compound	symmetry	case	theory	result
InAlMgO4	R3m	+3% shear strain between [11-20] and [0001]	LDA	energy relative to the unstrained cell 2.131 meV/atom; shear stress 2.071 GPa
ordered BaHf$_{0.5}$Zr$_{0.5}$O$_3$	Fm$\bar{3}$m, cubic	biaxially strained by +0.5% in the (001) plane	PET-OMat-S (machine-learned potential)	energy relative to the unstrained cell 0.772 meV/atom; mean in-plane stress, positive in tension 1.627 GPa